First-principles data

hexagonal dinickel silicide [P-62m] by r²SCAN → resistivity rise at 300 K 0.38 % per K, resistivity at 77 K 1.8 μΩ cm, resistivity of 8nm wire along best of three axes at 300 K 23 μΩ cm, current weighted mean free path at 300 K 12 nm, Drude lifetime at 300 K 22 fs, electronic thermal conductivity by Wiedemann Franz at 300 K 54 W/(m K)
cubic molybdenum antimonide [Im-3m] by r²SCAN → resistivity rise at 300 K 0.35 % per K, resistivity at 77 K 50 μΩ cm, resistivity of 8nm wire along best of three axes at 300 K 280 μΩ cm, current weighted mean free path at 300 K 1.1 nm, Drude lifetime at 300 K 3.4 fs, electronic thermal conductivity by Wiedemann Franz at 300 K 2.9 W/(m K)
tetragonal Hf4GaGe (hafnium gallium germanide) [I422] by PBEsol+SOC → resistivity rise at 300 K 0.35 % per K, resistivity at 77 K 5.9 μΩ cm, resistivity of 8nm wire along best of three axes at 300 K 31 μΩ cm, current weighted mean free path at 300 K 5.0 nm, Drude lifetime at 300 K 12 fs, electronic thermal conductivity by Wiedemann Franz at 300 K 22 W/(m K)
Heusler ScNi2Ga by r²SCAN → resistivity rise at 300 K 0.35 % per K, resistivity at 77 K 3.8 μΩ cm, resistivity of 8nm wire along best of three axes at 300 K 26 μΩ cm, current weighted mean free path at 300 K 4.9 nm, Drude lifetime at 300 K 8.5 fs, electronic thermal conductivity by Wiedemann Franz at 300 K 37 W/(m K)
Laves phase Mg2Cu3Si by r²SCAN → resistivity rise at 300 K 0.39 % per K, resistivity at 77 K 0.77 μΩ cm, resistivity of 8nm wire along best of three axes at 300 K 12 μΩ cm, current weighted mean free path at 300 K 22 nm, Drude lifetime at 300 K 23 fs, electronic thermal conductivity by Wiedemann Franz at 300 K 100 W/(m K)
rhombohedral PtTe (platinum telluride) [R-3m] by r²SCAN → resistivity rise at 300 K 0.35 % per K, resistivity at 77 K 2.7 μΩ cm, resistivity of 8nm wire along best of three axes at 300 K 23 μΩ cm, current weighted mean free path at 300 K 9.7 nm, Drude lifetime at 300 K 11 fs, electronic thermal conductivity by Wiedemann Franz at 300 K 55 W/(m K)
cubic LaPt4Ge12 (lanthanum platinum germanide) [Im-3] by r²SCAN → resistivity rise at 300 K 0.35 % per K, resistivity at 77 K 17 μΩ cm, resistivity of 8nm wire along best of three axes at 300 K 120 μΩ cm, current weighted mean free path at 300 K 2.4 nm, Drude lifetime at 300 K 3.8 fs, electronic thermal conductivity by Wiedemann Franz at 300 K 7.6 W/(m K)
tetragonal Nb4CoP (niobium cobalt phosphide) [P4/mcc] by r²SCAN → resistivity rise at 300 K 0.37 % per K, resistivity at 77 K 15 μΩ cm, resistivity of 8nm wire along best of three axes at 300 K 110 μΩ cm, current weighted mean free path at 300 K 2.1 nm, Drude lifetime at 300 K 7.6 fs, electronic thermal conductivity by Wiedemann Franz at 300 K 6.4 W/(m K)
ScRh2Al [Fm-3m] by r²SCAN → resistivity rise at 300 K 0.39 % per K, resistivity at 77 K 0.85 μΩ cm, resistivity of 8nm wire along best of three axes at 300 K 60 μΩ cm, current weighted mean free path at 300 K 57 nm, Drude lifetime at 300 K 85 fs, electronic thermal conductivity by Wiedemann Franz at 300 K 99 W/(m K)
orthorhombic YRhB4 (yttrium rhodium boride) [Pbam] by GGA-PBEsol → resistivity rise at 300 K 0.50 % per K, resistivity at 77 K 2.3 μΩ cm, resistivity of 8nm wire along best of three axes at 300 K 50 μΩ cm, current weighted mean free path at 300 K 6.7 nm, Drude lifetime at 300 K 14 fs, electronic thermal conductivity by Wiedemann Franz at 300 K 19 W/(m K)
cubic intermetallic ZrNi4Zn [F-43m] by r²SCAN → resistivity rise at 300 K 0.36 % per K, resistivity at 77 K 5.2 μΩ cm, resistivity of 8nm wire along best of three axes at 300 K 49 μΩ cm, current weighted mean free path at 300 K 5.4 nm, Drude lifetime at 300 K 17 fs, electronic thermal conductivity by Wiedemann Franz at 300 K 22 W/(m K)
C14 CeOs2 [P63/mmc] by PBEsol+SOC → resistivity rise at 300 K 0.34 % per K, resistivity at 77 K 22 μΩ cm, resistivity of 8nm wire along best of three axes at 300 K 77 μΩ cm, current weighted mean free path at 300 K 1.6 nm, Drude lifetime at 300 K 6.7 fs, electronic thermal conductivity by Wiedemann Franz at 300 K 6.9 W/(m K)
YRu2Ge2 [I4/mmm] by r²SCAN → resistivity rise at 300 K 0.36 % per K, resistivity at 77 K 3.4 μΩ cm, resistivity of 8nm wire along best of three axes at 300 K 25 μΩ cm, current weighted mean free path at 300 K 7.9 nm, Drude lifetime at 300 K 13 fs, electronic thermal conductivity by Wiedemann Franz at 300 K 36 W/(m K)
hexagonal intermetallic LaPtIn [P-62m] by r²SCAN → resistivity rise at 300 K 0.34 % per K, resistivity at 77 K 14 μΩ cm, resistivity of 8nm wire along best of three axes at 300 K 58 μΩ cm, current weighted mean free path at 300 K 3.4 nm, Drude lifetime at 300 K 6.8 fs, electronic thermal conductivity by Wiedemann Franz at 300 K 11 W/(m K)
L21 YAg2In by r²SCAN → resistivity rise at 300 K 0.34 % per K, resistivity at 77 K 4.6 μΩ cm, resistivity of 8nm wire along best of three axes at 300 K 37 μΩ cm, current weighted mean free path at 300 K 8.2 nm, Drude lifetime at 300 K 9.8 fs, electronic thermal conductivity by Wiedemann Franz at 300 K 35 W/(m K)
tetragonal ZrCuSiAs [P4/nmm] by r²SCAN → resistivity rise at 300 K 0.40 % per K, resistivity at 77 K 1.6 μΩ cm, resistivity of 8nm wire along best of three axes at 300 K 49 μΩ cm, current weighted mean free path at 300 K 19 nm, Drude lifetime at 300 K 25 fs, electronic thermal conductivity by Wiedemann Franz at 300 K 42 W/(m K)
rhombohedral YB (yttrium boride) [R-3m] by r²SCAN → resistivity rise at 300 K 0.40 % per K, resistivity at 77 K 5.6 μΩ cm, resistivity of 8nm wire along best of three axes at 300 K 47 μΩ cm, current weighted mean free path at 300 K 3.1 nm, Drude lifetime at 300 K 6.6 fs, electronic thermal conductivity by Wiedemann Franz at 300 K 17 W/(m K)
cubic intermetallic CeRh3 [Pm-3m] by PBEsol+SOC → resistivity rise at 300 K 0.36 % per K, resistivity at 77 K 2.0 μΩ cm, resistivity of 8nm wire along best of three axes at 300 K 18 μΩ cm, current weighted mean free path at 300 K 7.2 nm, Drude lifetime at 300 K 14 fs, electronic thermal conductivity by Wiedemann Franz at 300 K 61 W/(m K)
DyCuCd [P-62m] by r²SCAN → resistivity rise at 300 K 0.35 % per K, resistivity at 77 K 5.0 μΩ cm, resistivity of 8nm wire along best of three axes at 300 K 21 μΩ cm, current weighted mean free path at 300 K 7.2 nm, Drude lifetime at 300 K 11 fs, electronic thermal conductivity by Wiedemann Franz at 300 K 30 W/(m K)
tetragonal Ta5Se2 (tantalum selenide) [I4/mmm] by PBEsol+SOC → resistivity rise at 300 K 0.35 % per K, resistivity at 77 K 7.3 μΩ cm, resistivity of 8nm wire along best of three axes at 300 K 44 μΩ cm, current weighted mean free path at 300 K 4.9 nm, Drude lifetime at 300 K 9.3 fs, electronic thermal conductivity by Wiedemann Franz at 300 K 18 W/(m K)
skutterudite NiSb3 by PBEsol+SOC → resistivity rise at 300 K 0.35 % per K, resistivity at 77 K 7.6 μΩ cm, resistivity of 8nm wire along best of three axes at 300 K 56 μΩ cm, current weighted mean free path at 300 K 5.0 nm, Drude lifetime at 300 K 9.2 fs, electronic thermal conductivity by Wiedemann Franz at 300 K 18 W/(m K)
tetragonal ZrNiP2 (zirconium nickel phosphide) [P4/nmm] by r²SCAN → resistivity rise at 300 K 0.38 % per K, resistivity at 77 K 3.3 μΩ cm, resistivity of 8nm wire along best of three axes at 300 K 39 μΩ cm, current weighted mean free path at 300 K 8.4 nm, Drude lifetime at 300 K 12 fs, electronic thermal conductivity by Wiedemann Franz at 300 K 28 W/(m K)
tetragonal intermetallic ZrRhIn5 [P4/mmm] by r²SCAN → resistivity rise at 300 K 0.35 % per K, resistivity at 77 K 4.0 μΩ cm, resistivity of 8nm wire along best of three axes at 300 K 30 μΩ cm, current weighted mean free path at 300 K 8.8 nm, Drude lifetime at 300 K 9.9 fs, electronic thermal conductivity by Wiedemann Franz at 300 K 36 W/(m K)
D022 hafnium trialuminide by PBEsol+SOC → resistivity rise at 300 K 0.39 % per K, resistivity at 77 K 1.1 μΩ cm, resistivity of 8nm wire along best of three axes at 300 K 29 μΩ cm, current weighted mean free path at 300 K 16 nm, Drude lifetime at 300 K 21 fs, electronic thermal conductivity by Wiedemann Franz at 300 K 73 W/(m K)